DFT results

1. sublimation Y2(C4H14NSi2)6(s) → Y2(C4H14NSi2)6(g) (C4H14NSi2 has SMILES C[SiH](C)[N-][SiH](C)C), 2 formula units per primitive cell of the P$\bar{1}$ molecular crystal: r2SCAN+rVV10//rev-vdW-DF2 (remark: the same calculation in rev-vdW-DF2 missed its lab check on differences between like compounds) static sublimation energy (no vibrations) 196.6 kJ/mol, sublimation enthalpy at 298 K 194.5 kJ/mol
2. Cl-passivated Ge(110), reaction H(g) + Cl* → HCl(g) (abstraction by a radical) at a surface Ge atom, 1.36 nm² supercell: HSE06-D3(BJ)//r2SCAN+rVV10 with a ωB97M-V cluster correction (remark: not checked against measurements; includes the strain of a crowded layer) adsorption energy before reaction (negative if bound) 0.03 eV
3. short-circuited Al(001)/BaTiO$_{3}$(001)/Al(001) capacitor with a tetragonal P4mm film, 17 cation planes thick, ending in TiO2, fcc Al strained to fit the film, abrupt single-domain model: LDA on r2SCAN+rVV10 geometries (remark: not checked against measurements; carriers spilled into the film in r2SCAN+rVV10, so barriers and fields reflect a pinned band edge, not the interface) out-of-plane electric field in the film (negative if it opposes the polarization) 0.0 MV/cm
4. amorphous In-Ga-Zn-O (In:Ga:Zn = 1:3:2), Zn atom (bonded to 4 O; 3.67 Å from the defect) at an O vacancy (charge +2; the missing O was bonded to 2 In and 2 Zn; nearest metals In at 2.0 Å, In at 2.2 Å, Zn at 2.7 Å, Zn at 3.2 Å and Zn at 3.7 Å): LAK on r2SCAN geometries (remark: such values missed their lab check; a learned potential made the glass) quadrupole coupling C_Q of ⁶⁷Zn 33.1 MHz
5. cyclo[C(CHCH$_{2}$)CHCHCHCHCH]* on Ru(10$\bar{1}$1): detailed balance with unit sticking on r2SCAN+rVV10//rev-vdW-DF2 (remark: the same calculation in rev-vdW-DF2 missed its lab check on binding energies) log10 of the desorption rate constant in s⁻¹ (200 °C) -29.2, log10 of the desorption rate constant in s⁻¹ (300 °C) -20.6, log10 of the desorption rate constant in s⁻¹ (400 °C) -14.7
6. N2 adsorbed on Ni-terminated δ-Ni2Si(100) (axes b < a < c): r2SCAN+rVV10//rev-vdW-DF2 (remark: the same calculation in rev-vdW-DF2 missed its lab check on binding energies) harmonic free energy of adsorption at 10 Pa (200 °C) 0.06 eV, harmonic free energy of adsorption at 10 Pa (300 °C) 0.28 eV, harmonic free energy of adsorption at 10 Pa (400 °C) 0.49 eV
7. MoP in No. 187, isolated [10$\bar{1}$0] nanowire with a diameter of 0.44 nm, made, wire stoichiometry Mo$_{3}$P$_{3}$, 6 atoms in the 1D unit cell: RPBE on rescaled r2SCAN geometries (remark: partly reconstructed from the ideal cut) largest atomic magnetic moment 0.46 μB, lowest atomic magnetic moment (negative if opposed to the largest) -0.04 μB, net sum of the atomic magnetic moments (per 6-atom cell) 0.77 μB
8. amorphous In-Ga-O with In:Ga = 1:1, In atom (bonded to 4 O at 2.02 to 2.09 Å), quenched structure 1, no defects: r2SCAN with semicore states (remark: such values missed their lab check, which had only other elements; a learned potential made the glass) quadrupole coupling C_Q of ¹¹⁵In 278 MHz
9. perovskite SrTiO$_{3}$:Hf (1 Hf_Ti per 4 f.u.), monodomain P2 phase in a (001) film, misfit strain u$_{m}$ = +3%, pseudocubic axes a ≤ b, constant-strain conditions, T = 0 K: LDA (remark: the same calculation in r2SCAN+rVV10 missed its lab check; a very soft mode makes the permittivity uncertain normal to the film; for one orientation of the dopants; the cell is polar, so this may be a frozen ferroelectric's response; its symmetry isn't settled; omits the quantum motion that keeps real SrTiO3 non-polar) mean static permittivity 90.8, static permittivity normal to the film 175, static permittivity along a 48.8, static permittivity along b 48.8, static permittivity along c 175
10. dehydrated a-SiO$_{2}$ surface carrying free OH groups (1.4 per nm²) alongside strained, exposed Si atoms, surface Si atom (bonded to 4 O, and to N of the adsorbate; 1.5 Å below the adsorbate-free surface's top heavy atom) beside intact adsorbed NEt3, θ = 0.69 nm⁻²: r2SCAN on r2SCAN+rVV10 geometries (remark: one small patch, and a learned potential made the glass; the surface is metastable, as it has a lower form) Bader charge of Si (ground state) 3.19 e, Bader charge of Si (with the core hole, counting its charge) 3.21 e
11. InGaZnO4 (R3m) with Hf on 4% of the Ga sites (4.9×10²⁰ cm⁻³), crystal with Ga and Zn in separate layers, periodic array of neutral dopants, at the undoped r2SCAN lattice, no spin-orbit coupling: TASK on r2SCAN geometries (remark: the same calculation in HSE06 missed its lab check) optical effective mass along c (undoped host with as many electrons in rigid bands) 0.376 m_e, optical effective mass perpendicular to c (undoped host with as many electrons in rigid bands) 0.366 m_e
12. an adatom of Sn on free-standing monolayer SnO: rev-vdW-DF2 (remark: not checked against measurements) formation energy when neutral (from α-Sn) 1.89 eV, formation energy when neutral (Sn-rich) 1.89 eV, formation energy when neutral (O-rich) 4.52 eV
13. 180° wall between polar domains on the (31$\bar{4}$0) plane of wurtzite ZnS, array of kinks spaced 3.5 cells apart on an IDB*, wall moves as the kinks move, -4% equibiaxial strain in the (0001) plane: LDA on r2SCAN+rVV10 geometries (remark: not checked against measurements) wall energy 265.3 mJ/m², barrier for the whole wall to move one step 100.0 mJ/m²
14. beta-Ga2O3 in C2/m, interstitial O next to interstitial O, charge 0, on the O site with 3 Ga at 1.84 to 1.94 Å, atom: O with 1 O at 1.47 Å and 3 Ga at 1.93 to 2.24 Å, bonded to the defect's own O: r2SCAN ΔSCF (remark: such values missed their lab check) core-level O 1s binding-energy shift (relative to the same site in the perfect crystal) 1.83 eV, core-level O 1s binding-energy shift (relative to the mean over O's sites in the perfect crystal) 1.60 eV, initial-state part of the O 1s shift (relative to the same site in the perfect crystal) 1.80 eV, final-state (screening) part of the O 1s shift (relative to the same site in the perfect crystal) 0.03 eV
15. ZnGaInO$_{4}$ in No. 10, N–Sn defect pair ($\mathrm{N_{O}}$–$\mathrm{Sn_{Ga}}$), S = 1/2 center in charge state +1 on the O site (2 Ga + 2 Zn, d$_{avg}$ = 2.03 Å), symmetry close to C1, host with ordered rows of Ga and Zn: HSE06 net spin on all the Ga atoms -0.01 electrons, net spin on all the In atoms 0.00 electrons, net spin on all the N atoms 0.83 electrons, net spin on all the O atoms 0.16 electrons, net spin on all the Sn atoms -0.01 electrons, net spin on all the Zn atoms 0.02 electrons
16. α-Al2O3 in R-3c, F migration by the interstitial mechanism, path: the lowest for long-range travel within one plane, charge +1: HSE06 (remark: a rival form or path lies close; not checked against measurements) migration volume (positive if pressure raises the barrier) -1.3 Å³, slope of the migration barrier with tensile biaxial strain in the (001) plane 54 meV/%, slope of the migration barrier with tensile strain under uniaxial stress along [100] (minimum over orientations) -33 meV/%, slope of the migration barrier with tensile strain under uniaxial stress along [100] (maximum over orientations) 61 meV/%